{"compound": "Mg2Pt3Si", "space_group": "R-3m", "system": "neutral Mg vacancy, 24-atom cell", "method": "rSCAN", "density of states within about 0.4 eV of the Fermi level [states/eV per atom]": 0.265}
{"compound": "MgHf4Se8", "space_group": "R-3m", "system": "Zr substituting for Hf (site 1 of 2), 1 in 8", "method": "PBEsol", "density of states within about 0.4 eV of the Fermi level [states/eV per atom]": 0.324}
{"compound": "monoclinic AlB3N3As", "space_group": "Pm, monoclinic", "method": "AM05", "density of states within about 0.4 eV of the Fermi level [states/eV per atom]": 0.156}
{"compound": "SrRh2", "space_group": "P63/mmc", "method": "PBEsol", "density of states within about 0.4 eV of the Fermi level [states/eV per atom]": 1.017}
{"compound": "Ca2Ru2O7", "space_group": "I41/amd", "system": "As substituting for Ru, 1 in 8", "method": "r²SCAN+SOC", "density of states within about 0.4 eV of the Fermi level [states/eV per atom]": 0.664}
{"compound": "trigonal SrLaIr", "space_group": "P3m1, trigonal", "system": "lanthanum-site gadolinium (GdLa), 1 out of 9", "method": "mBEEF", "density of states within about 0.4 eV of the Fermi level [states/eV per atom]": 0.491, "spin polarisation near the Fermi level [%]": 3.08, "net spin moment of the cell [μB]": 7.505, "largest spin moment on one atom [μB]": 6.959}
{"compound": "Ag3SnSb", "space_group": "P21/m", "method": "HSE06", "density of states within about 0.4 eV of the Fermi level [states/eV per atom]": 0.316}
{"compound": "tetragonal Hf2VGe2", "space_group": "P4/mbm, tetragonal", "method": "PBEsol", "density of states within about 0.4 eV of the Fermi level [states/eV per atom]": 0.624, "shear modulus (Hill average) [GPa]": 99.21, "Young's modulus (Hill average) [GPa]": 246.2, "elastic constant C11 [GPa]": 268.7, "elastic constant C12 [GPa]": 109.4, "elastic constant C13 [GPa]": 106.0}
{"compound": "tetragonal Sr2Pd3AgBi4", "space_group": "P-4m2, tetragonal", "system": "neutral silver self-interstitial (Ag_i), 30-atom supercell", "method": "r²SCAN+D3(BJ)-ATM+SOC", "density of states within about 0.4 eV of the Fermi level [states/eV per atom]": 0.399}
{"compound": "monoclinic La3Ni7Cu2", "space_group": "C2/m, monoclinic", "method": "LDA", "density of states within about 0.4 eV of the Fermi level [states/eV per atom]": 0.668}
{"compound": "rhombohedral CaTiSb2", "space_group": "R-3m, rhombohedral", "system": "titanium-site hafnium (HfTi), 14.3% Hf doping", "method": "PBEsol", "density of states within about 0.4 eV of the Fermi level [states/eV per atom]": 0.465}
{"compound": "Sc4PdGa3", "space_group": "Pmm2", "system": "Nb substituting for Sc (next to 7 Ga), 1 in 16", "method": "PBEsol", "density of states within about 0.4 eV of the Fermi level [states/eV per atom]": 0.785}
{"compound": "tetragonal LaSnSe", "space_group": "I4/mmm, tetragonal", "system": "neutral tin-on-selenium antisite defect (SnSe), 30-atom supercell", "method": "r²SCAN+SOC", "density of states within about 0.4 eV of the Fermi level [states/eV per atom]": 0.317}
{"compound": "hexagonal La2Cu6P3", "space_group": "P-62m, hexagonal", "method": "HSE06", "density of states within about 0.4 eV of the Fermi level [states/eV per atom]": 0.340}
{"compound": "La3Pd", "space_group": "Cmcm", "system": "neutral La-on-Pd antisite, 24-atom cell", "method": "PBEsol", "density of states within about 0.4 eV of the Fermi level [states/eV per atom]": 1.268}
{"compound": "Sn4AsSeS2", "space_group": "P2/m", "method": "OFR2", "density of states within about 0.4 eV of the Fermi level [states/eV per atom]": 0.372}